First-principles data

We ran PBE0-D3(BJ)//ωB97X-D3(BJ) on the gas-phase ion-pair formation e⁻ + TiCpCl → TiCl⁺ + Cp⁻ + e⁻ (remark: not checked against measurements) and found that its thermodynamic threshold (T = 0 K) is 9.85 eV.
When Al in Fm-3m (under a constant hydrostatic pressure of 8 GPa, in tension along [111], other stresses relaxed, stress and strain counted from the hydrostatic state) is calculated with RPBE (remark: past the first instability in r2SCAN), the true tensile stress σ at ε = 20% is 15.8 GPa, the true tensile stress σ at ε = 22.5% is 16.5 GPa, the true tensile stress σ at ε = 25% is 17.1 GPa, the true tensile stress σ at ε = 27.5% is 17.5 GPa, the true tensile stress σ at ε = 30% is 17.8 GPa and the true tensile stress σ at ε = 32.5% is 17.9 GPa.
We ran ωB97M-V//ωB97X-D3(BJ) on gaseous IrF2⁺ (cation of: iridium difluoride) and found that its 2S+1 (ground state) is 5.
We ran r²SCAN on a Zn atom (bonded to 5 O; 2.49 Å from the defect) at interstitial H (charge -1; as a hydroxyl; nearest metals Zn at 2.4 Å, Zn at 2.5 Å, Zn at 2.6 Å, In at 2.6 Å and Ga at 2.8 Å) in am-InGaZnO4 (remark: not checked against measurements; a learned potential made the glass; it may ionize in a larger cell; metals trap two of the electrons, and in HSE06 such forms are almost never as stable as charge +1; without the cell's charged background, about 0.2 eV higher per unit of positive charge; with the core hole its sign may differ) and found that its initial-state chemical shift of the Zn 1s binding energy from its mean in the defect-free film is -0.31 eV and its initial-state Zn 1s core-level binding energy shift relative to the same atom in the defect-free structure is 0.11 eV.
We ran r²SCAN+rVV10 on the reaction Cl* + aniline → NHPh* + HCl on β-Si3N4(0001) terminated with 6.0 Cl/nm² and 6.0 NH/nm² (1.50 nm² cell) and found that its product-state length of the newly formed N–Si bond is 1.73 Å.
When an In atom (bonded to 6 O; 2.73 Å from the defect) at interstitial H (charge +1; as a hydroxyl; nearest metals In at 2.6 Å, In at 2.7 Å, Zn at 2.9 Å, In at 2.9 Å and In at 3.1 Å) in amorphous InGaZnO_x (In/Ga/Zn molar ratio 3/1/1) is calculated with LAK on r²SCAN geometries (remark: such values missed their lab check, which had only other elements; a learned potential made the glass), the C_Q(¹¹⁵In) is -232 MHz.
We ran r²SCAN with semicore states on an O atom (bonded to 2 In and 1 Ga at 1.87 to 2.12 Å) (the higher in coupling of 2 such) in amorphous In-Ga oxide (In:Ga = 3:1) (defect-free, quenched sample 1) (remark: such values missed their lab check; a learned potential made the glass) and found that its ¹⁷O quadrupole coupling C_Q (eQV_zz/h) is 5.58 MHz.
When the pre-reactive complex for gas-phase ligand exchange between PtCl2(CO)2 and SiH2I2 to form PtClI(CO)2 and SiH2ClI (singlet) is calculated with ωB97M-V//ωB97X-D3(BJ) (remark: not checked against measurements), the H(298 K) − ΣH(free reactants, 298 K) is -22.6 kJ mol⁻¹.
When a surface As atom (bonded to 3 Ga, and to Hf of the adsorbate; 0.3 Å below the adsorbate-free surface's top heavy atom) beside the adsorbed product of the step HfCl4 → HfCl3* + Cl* on bare GaAs (110) substrate (coverage 0.74 per nm²) is calculated with r²SCAN on r²SCAN+rVV10 geometries (remark: the product may have lower forms), the Bader charge on As in the ground state is -0.95 e and the Bader charge of As with the core hole (hole charge included) is -0.91 e.
When Al(CH3)Cp adsorbed on Al-terminated θ-CuAl2(001) is calculated with r²SCAN+rVV10//rev-vdW-DF2 (remark: the same calculation in rev-vdW-DF2 missed its lab check; a bond is so stretched that an adsorbate may be little more than its pieces), the E_f [reference phases: Al(s), CH4(g), H2(g)] is 6.39 eV.
When the etch step *Ti + *OH + HF(g) → *Ti-F + H2O(g) (HF turning OH into H2O; once the site has reacted with 1 HF) on adsorbate-free anatase TiO2(101) (1.16 nm² cell) is calculated with RPBE//r²SCAN+rVV10 (remark: not checked against measurements; other bonds change too), the ΔE (separated reactants → separated products, best site) is -0.34 eV.
We ran detailed balance with unit sticking on rev-vdW-DF2 on HCl(ads) on Al3Ta(110) with Al termination (remark: this method missed its lab check on binding energies) and found that its log10 k_des(200 °C) in s⁻¹ is 11.2, its log10 k_des(300 °C) in s⁻¹ is 11.6 and its log10 k_des(400 °C) in s⁻¹ is 11.9.
When the reaction NiHCl* → NiCl* + H* on Ni(111) is calculated with harmonic transition-state theory on rev-vdW-DF2 (remark: this method missed its lab check on barriers), the log10 k_fwd (s⁻¹) at 200 °C is 11.0, the log10 k_fwd (s⁻¹) at 300 °C is 11.4, the log10 k_fwd (s⁻¹) at 400 °C is 11.7 and the log10 of the backward rate constant in site⁻¹ s⁻¹ at 300 °C and unit coverages is 12.5.
When the Zn_Si-Fe_i complex in diamond cubic Si (charge -1, spin 3/2, about C3v symmetry, nucleus: Si with 4 Si at 2.34 to 2.37 Å, 4.44 Å from the atom with the most spin, mean of 6 alike) is calculated with PBEsol on HSE06 geometries (remark: the isotropic part lacks core polarization), the ²⁹Si isotropic hyperfine coupling constant is -2.60 MHz and the A_dip(²⁹Si) (A∥ = A_iso + 2A_dip) is -0.57 MHz.
When the B_i defect in monoclinic HfO2 (charge +1) is calculated with r²SCAN, the average net Bader charge of 2 oxygen atoms at a distance of 1.4 Å from the defect centre is -1.50 e, the Bader charge on a single Hf atom at 2.4 Å from the defect centre is 2.54 e, the Bader charge on a single O atom at 2.5 Å from the defect centre is -1.33 e, the O QTAIM charge (single atom, 2.6 Å from the defect centre, lower-valued of 2 site types there) is -1.36 e, the q_Bader(O) for one atom 2.6 Å from the defect center (higher of 2 distinct values at this distance) is -1.28 e and the Bader charge on a single Hf atom at 2.6 Å from the defect centre is 2.62 e.
When the dissociation of adsorbed NH into adsorbed H and N on NH-covered Rh(111) (precoverage 7.9 nm⁻²) (1.01 nm² cell) is calculated with optB88-vdW//rev-vdW-DF2 (remark: not checked against measurements), the Δ_rE for separately adsorbed species is 0.35 eV.